Calculated properties

## bare monoclinic HfO2(-111), ordered monolayer of the phosphonic acid C6H2F5O3P (R-PO(OH)2 → RPO3H* + H*, R = pentafluorophenyl, H* on a surface anion), 2.29 molecules per nm², 1 per cell
rev-vdW-DF2 results
remark: this kind of calculation missed its lab check; such changes were mostly too negative; protons moved, so the layer isn't quite the equation's product
work function shift relative to the uncoated surface, from the vacuum potential step in the absence of band bending: -0.08 eV

## a-GaZnO (Ga:Zn = 1:1), O atom (bonded to 1 Ga and 3 Zn; 3.25 Å from the defect) at an O vacancy holding one H (charge +1; as H on metal; the missing O was bonded to 2 Ga and 1 Zn; nearest metals Zn at 1.9 Å, Ga at 2.0 Å, Ga at 3.1 Å, Zn at 3.3 Å and Zn at 3.5 Å)
LAK on r²SCAN geometries results
remark: such values missed their lab check; a learned potential made the glass
¹⁷O C_Q: 2.45 MHz